Calculated properties

With MACE-MPA-0 (machine-learned potential), we obtain for Pd incorporated on the Pt sublattice (Pd_Pt) (10-fold site) in CaPt4Ga6 (P-6m2, No. 187) (1 in every 12 substituted) a substitution energy of 0.32 eV.

Calculations on N incorporated on the O sublattice (N_O) (2-fold site) in YC3O6H3 (R3m, No. 160) (1 in every 12 substituted) with SevenNet-0 (machine-learned potential) yield a substitution energy of 3.55 eV.

Calculations on Na incorporated on the Ta sublattice (Na_Ta) in M-type GdTaO4 (C2/c, No. 15) (1 in every 4 substituted) with GGA-PBEsol yield a substitution energy of 12.50 eV.

Calculations on Ru incorporated on the Fe sublattice (Ru_Fe) in MnFe2Ni2 (R-3m, No. 166) (1 in every 14 substituted) with HSE (remark: doubtful: it includes the strain energy of another functional's geometry) yield a substitution energy of 0.49 eV.

Calculations on Bi incorporated on the Sb sublattice (Bi_Sb) (site 2 of 3) in GeSb3Se6 (P1, No. 1) (1 in every 9 substituted) with MACE-MPA-0 (machine-learned potential) (remark: doubtful: it includes the strain energy of another functional's geometry) yield a substitution energy of 0.05 eV.

Calculations on Sb substituting for S in Mg4STe3 (Pmn21) (1 in 4) with HSE (remark: doubtful: it includes the strain energy of another functional's geometry) yield a substitution energy of 3.61 eV.

With DFT-LDA, we obtain for As incorporated on the Pt sublattice (As_Pt) in fluorite-type PtIn2 (1 in every 8 substituted) (remark: doubtful: it includes the strain energy of another functional's geometry) a substitution energy of 0.86 eV.

With PET-OMat-S (machine-learned potential), we obtain for Cu incorporated on the Pd sublattice (Cu_Pd) in TaPd2 (Immm, No. 71) (1 in every 18 substituted) a substitution energy of 0.82 eV.

With rVV10, we obtain for Re substituting for Mo (site 1 of 3) in WMo3S6Te2 (P3m1) (1 in 9) a substitution energy of 1.71 eV.

With DFT-LDA, we obtain for Pb incorporated on the Ca sublattice (Pb_Ca) in orthorhombic CaF2 (1 in every 8 substituted) (remark: doubtful: it includes the strain energy of another functional's geometry) a substitution energy of 5.28 eV.

Calculations on In incorporated on the Si sublattice (In_Si) (site 3 of 4) in HfSi2C3 (P3m1, No. 156) (1 in every 16 substituted) with GGA-PBEsol yield a substitution energy of 3.41 eV.

With WC, we obtain for Cl incorporated on the F sublattice (Cl_F) in elpasolite Rb2NaTiF6 (1 in every 24 substituted) (remark: doubtful: it includes the strain energy of another functional's geometry) a substitution energy of 2.44 eV.

With r2SCAN+rVV10, we obtain for Pd substituting for Fe in Heusler FeCo2Ge (Fm-3m) (1 in 8) a substitution energy of 1.12 eV.

Calculations on Co incorporated on the Ni sublattice (Co_Ni) in epsilon-FeSi-type NiSi (1 in every 16 substituted) with DFT-LDA (remark: doubtful: it includes the strain energy of another functional's geometry) yield a substitution energy of -0.55 eV.

With HSE, we obtain for Li incorporated on the Ni sublattice (Li_Ni) in Pt3NiCuAl3 (R3, No. 146) (1 in every 4 substituted) a substitution energy of 0.02 eV.

Calculations on O incorporated on the N sublattice (O_N) (next to 5 In and 1 Sc) in ScInN2 (Pmma, No. 51) (1 in every 16 substituted) with r²SCAN yield a substitution energy of -2.15 eV.